Computed values

1. RbCuHfTe3 (space group P21/m, no. 11): HSE06 calculated smallest direct gap 0.67 eV
2. ordered Sr0.25Ca0.75SnO3 (space group Pm, no. 6): HSE06 calculated smallest direct gap 4.14 eV, density 5.78 g cm⁻³, energy above the convex hull of competing phases 8 meV per atom
3. LiBeBO3 (space group P21/c): PBE0 calculated smallest direct gap 9.06 eV, density 2.54 g cm⁻³, energy above the convex hull of competing phases 57 meV per atom
4. NaY(SeO3)2 (space group Pna21, no. 33): HSE06 calculated smallest direct gap 5.69 eV, calculated fundamental gap including spin–orbit effects 5.68 eV
5. NaBiTe2 (space group Fd-3m, no. 227): HSE06 calculated smallest direct gap 1.99 eV
6. Li2MnSnSe4 (space group I-4, no. 82): HSE06 calculated smallest direct gap 2.54 eV, calculated fundamental gap including spin–orbit effects 2.47 eV; vs observed: Li2MnSnSe4 (orthorhombic): band gap 2.03 eV
7. Cr2Sb2O11 (space group R32, no. 155): r2SCAN+U calculated smallest direct gap 2.47 eV
8. SrGa4O7 (space group C2/c, no. 15): HSE06 calculated smallest direct gap 4.36 eV, calculated fundamental gap including spin–orbit effects 4.36 eV
9. Bi4MgO9 (space group P2/c, no. 13): HSE06 calculated smallest direct gap 2.56 eV
10. MgHgO2 (space group R-3m): HSE06 calculated smallest direct gap 3.68 eV
11. Zr3O3N2 (space group Cmcm, no. 63): HSE06 calculated smallest direct gap 4.24 eV, calculated fundamental gap including spin–orbit effects 4.11 eV, density 5.11 g cm⁻³, energy above the convex hull of competing phases -12 meV per atom
12. AgZn2GaS4 (space group I-42m): HSE06 calculated smallest direct gap 2.66 eV, calculated fundamental gap including spin–orbit effects 2.65 eV, density 4.35 g cm⁻³, energy above the convex hull of competing phases 8 meV per atom